Calculated properties

Within ωB97X-D3(BJ), gaseous HfF4(NH3) (name: amminetetrafluorohafnium) is found to have a distance from central Hf to ligand F of 1.929 Å, a hafnium–nitrogen distance of 2.425 Å, a smallest angle between two Hf–F bonds at the same Hf atom of 100 °, a maximum bond angle θ(F-Hf-F) of 117 °, a θ_min(F–Hf–N) of 80 ° and a largest fluorine–hafnium–nitrogen bond angle of 180 °.
gaseous HfF2Cl2 (name: dichlorodifluorohafnium) was studied in ωB97X-D3(BJ), where its distance from central Hf to ligand F equals 1.891 Å, its distance from central Hf to ligand Cl equals 2.330 Å, its ∠Cl–Hf–Cl equals 111 °, its θ_min(Cl–Hf–F) equals 109 °, its largest chlorine–hafnium–fluorine bond angle equals 110 ° and its ∠F–Hf–F equals 108 °.
Within ωB97X-D3(BJ), gaseous HfF4(NMe3)⁻ (doublet, anion of: tetrafluoro(trimethylamine)hafnium) (remark: the ion is at best metastable) is found to have a distance from central Hf to ligand F of 1.990 Å, a hafnium–nitrogen distance of 2.584 Å, a smallest angle between two Hf–F bonds at the same Hf atom of 88 °, a maximum bond angle θ(F-Hf-F) of 165 °, a θ_min(F–Hf–N) of 78 ° and a largest fluorine–hafnium–nitrogen bond angle of 85 °.
gaseous HfF(OH)3 (name: fluorotrihydroxohafnium) was studied in ωB97X-D3(BJ), where its hafnium–fluorine distance equals 1.929 Å, its distance from central Hf to ligand O equals 1.927 Å, its angle subtended at Hf by F and O equals 108 ° and its ∠O–Hf–O equals 111 °.
the transition state for conversion of HfF4 and HCl into HfClF3 and HF by homogeneous vapor-phase protonolysis (singlet PES) was studied in ωB97X-D3(BJ), where its breaking hafnium–fluorine bond distance equals 2.11 Å, its Mayer bond order of the scissile hafnium–fluorine bond equals 0.54, its breaking hydrogen–chlorine bond distance equals 1.51 Å, its Mayer bond order of the scissile hydrogen–chlorine bond equals 0.55, its incipient Hf–Cl bond distance equals 2.63 Å and its Mayer bond order of the forming Hf-Cl bond equals 0.51.
Within ωB97X-D3(BJ), gaseous HfF(NMe2)⁺ (doublet, cation of: (dimethylamido)fluorohafnium) is found to have a hafnium–fluorine distance of 1.852 Å, a hafnium–nitrogen distance of 1.926 Å and an angle subtended at Hf by F and N of 107 °.
Within ωB97X-D3(BJ), gaseous HfFCl⁻ (doublet, anion of: chlorofluorohafnium) is found to have a hafnium–fluorine distance of 1.960 Å, a hafnium–chlorine distance of 2.449 Å and an angle subtended at Hf by Cl and F of 180 °.
gaseous HfF2Cl2⁺ (doublet, cation of: dichlorodifluorohafnium) was studied in ωB97X-D3(BJ), where its distance from central Hf to ligand F equals 1.858 Å, its distance from central Hf to ligand Cl equals 2.402 Å, its ∠Cl–Hf–Cl equals 68 °, its θ_min(Cl–Hf–F) equals 116 °, its largest chlorine–hafnium–fluorine bond angle equals 117 ° and its ∠F–Hf–F equals 115 °.
Within ωB97X-D3(BJ), the product adduct in the gas-phase ligand-exchange reaction of HfF4 with SiH2Cl2 to give HfHF3 and SiHCl2F (S = 0) is found to have a r_Hf–F (bond cleaved in the reaction) of 2.42 Å, a MBO of the Hf–F bond that breaks in the reaction of 0.15, a r_Si–H (bond cleaved in the reaction) of 2.84 Å, a MBO of the Si–H bond that breaks in the reaction of 0.03, a distance between the Hf and H atoms that become bonded in the reaction of 1.86 Å and a MBO(Hf–H) for the bond formed during the reaction of 0.94.
Within ωB97X-D3(BJ), gaseous HfFCl3⁻ (doublet, anion of: trichlorofluorohafnium) is found to have a hafnium–fluorine distance of 1.946 Å, a min. Hf-Cl distance (centre to ligand) of 2.428 Å, a max. central atom-ligand distance d(Hf-Cl) of 2.439 Å, a smallest angle between two Hf–Cl bonds at the same Hf atom of 95 °, a maximum bond angle θ(Cl-Hf-Cl) of 146 ° and a θ_min(Cl–Hf–F) of 95 °.
Within ωB97X-D3(BJ), gaseous HfF4(NHMe2) (name: (dimethylamine)tetrafluorohafnium) is found to have a distance from central Hf to ligand F of 1.929 Å, a hafnium–nitrogen distance of 2.399 Å, a smallest angle between two Hf–F bonds at the same Hf atom of 99 °, a maximum bond angle θ(F-Hf-F) of 118 °, a θ_min(F–Hf–N) of 80 ° and a largest fluorine–hafnium–nitrogen bond angle of 180 °.
Within ωB97X-D3(BJ), gaseous HfF3(NH3)⁺ (singlet, cation of: amminetrifluorohafnium) is found to have a distance from central Hf to ligand F of 1.874 Å, a hafnium–nitrogen distance of 2.272 Å, a ∠F–Hf–F of 115 °, a θ_min(F–Hf–N) of 102 ° and a largest fluorine–hafnium–nitrogen bond angle of 103 °.
Within ωB97X-D3(BJ), an intermediate complex in the gas-phase insertion reaction of HfF4 with SiCl2 forming Hf(SiCl2F)F3 (singlet state, old and new bonds both present) is found to have a r_Hf–F (bond cleaved in the reaction) of 2.28 Å, a MBO of the Hf–F bond that breaks in the reaction of 0.27, a distance between the Hf and Si atoms that become bonded in the reaction of 3.13 Å, a MBO(Hf–Si) for the bond formed during the reaction of 0.03, a distance between the Si and F atoms that become bonded in the reaction of 1.74 Å and a MBO(Si–F) for the bond formed during the reaction of 0.78.
Within ωB97X-D3(BJ), the complex of Hf(SiH3)F3 with SiH3F resulting from gas-phase silyl group transfer between HfF4 and Si2H6 (S = 0) is found to have a r_Hf–F (bond cleaved in the reaction) of 2.36 Å, a MBO of the Hf–F bond that breaks in the reaction of 0.19, a distance between the two Si atoms of the breaking bond of 3.87 Å, a breaking Si–Si bond order from Mayer analysis of 0.00, a distance between the Hf and Si atoms that become bonded in the reaction of 2.73 Å and a MBO(Hf–Si) for the bond formed during the reaction of 0.92.
Within ωB97X-D3(BJ), gaseous HfF(OH)3⁺ (doublet, cation of: fluorotrihydroxohafnium) is found to have a hafnium–fluorine distance of 1.882 Å, a min. Hf-O distance (centre to ligand) of 1.874 Å, a max. central atom-ligand distance d(Hf-O) of 2.017 Å, a θ_min(F–Hf–O) of 113 °, a largest fluorine–hafnium–oxygen bond angle of 118 ° and a smallest angle between two Hf–O bonds at the same Hf atom of 68 °.